Simulation summary

MgZnO2 (Pmc21) with F on 1.56% of the O sites (6.6×10²⁰ cm⁻³), ordered alloy, periodic array of neutral dopants, site beside 2 Mg and 2 Zn, at the undoped r2SCAN lattice, site symmetry m, no spin-orbit coupling
functional: LAK on r²SCAN geometries
remark: the same calculation in HSE06 missed its lab check; another form is close in energy, and other methods may prefer it
a-axis optical mass m*_opt (undoped host, rigid bands, same electron concentration): 0.432 mₑ
electron optical effective mass along b from the rigid bands of the pristine host at equal carrier density: 0.449 mₑ
conductivity effective mass along c (pristine host, rigid-band model, same electron density): 0.442 mₑ

monoclinic Ga2O3 (β phase, C2/m) with a substitutional Ta density of 9.5×10²⁰/cm³ (2.5% of the Ga lattice sites), periodic array of neutral dopants, site beside 6 O, at the undoped r2SCAN lattice, site symmetry m, no spin-orbit coupling
functional: TASK on r²SCAN geometries
remark: the same calculation in HSE06 missed its lab check
a-axis optical mass m*_opt (undoped host, rigid bands, same electron concentration): 0.456 mₑ
electron optical effective mass along b from the rigid bands of the pristine host at equal carrier density: 0.433 mₑ
optical mass m*_opt normal to the ab plane (undoped host, rigid bands, same electron concentration): 0.427 mₑ